1. Mg₃ZnO₄ (space group Pm3̄m): SevenNet-l3i5 (machine-learned potential) highest zone-centre vibration of the computed cell 482.1 cm⁻¹, energy of mixing from MgO and ZnO in the Fm-3m structure -6.415 meV/atom
2. Ge₂SiN₄ (space group I4̄2d), vanadium substituting for Si, substituted fraction x = 1/4: r²SCAN lattice constant a 6.754 Å, lattice constant c 6.704 Å, mean distance from the doped site to its 4 nearest neighbours 1.864 Å, change in volume per atom 2.234 %